- BiSbSe2Te, sheet: PBE0@PBE calculated band gap 1.9 eV
- NiSiH6 [P4/mmm, no. 123]: LDA calculated band gap 0.0 eV
- As2O5 [Fdd2, no. 43], -1.2% (100) biaxial strain: LDA calculated band gap 2.6 eV
- low quartz (SiO2), +2% (0001) biaxial strain: PBE0@PBE calculated band gap 8.2 eV [expt.: unstrained SiO2 (quartz, P3121): band gap 9.0 eV (approximate)]
- AlSi2O6 [C222, no. 21]: revPBE calculated band gap 0.0 eV
- ordered NbAs0.5P0.5 [Cc, no. 9]: r²SCAN+rVV10 calculated band gap 0.0 eV
- BaSnSbCl [Amm2, no. 38], lattice fixed to that of PbSnSbCl: TPSS calculated band gap 0.0 eV
- MoZrTaSe6, sheet: LDA (VWN) calculated band gap 0.0 eV
- Sn2GeSi [Pmm2], +0.75% biaxial strain in the (100) plane: revPBE+D3(BJ) calculated band gap 0.0 eV
- ordered CdS0.75Se0.25 [Cm, no. 8]: HSE06@PBE calculated band gap 1.7 eV
- Cd2AsBr [P3m1, no. 156], +0.5% (0001) biaxial strain: HSE06 calculated band gap 0.0 eV
- MnSnNP [P3m1, no. 156]: PBE calculated band gap 0.0 eV